With the study of doping limits (r²SCAN+rVV10, against HSE06's band edges), we obtain for spinel AgIn5S8 an upper limit of the Fermi level under n-type doping, measured down from the CBM of -0.71 eV and a p-type Fermi-level pinning energy above the valence-band maximum of 0.70 eV.